Calculated properties

Sc₂C (discandium carbide) in P6₃mc by r2SCAN meta-GGA → V/N 18 A^3/atom
WRu5 in P-62m by HISS → V/N 13 A^3/atom
MgSnN2 in I-42d, -1% uniaxial strain along [100] by PET-MAD-S 1.6 (machine-learned potential) → V/N 14 A^3/atom
BaSrCu₃O₅ in Amm2, biaxially strained by -2% in the (001) plane by r²SCAN+rVV10 → V/N 14 A^3/atom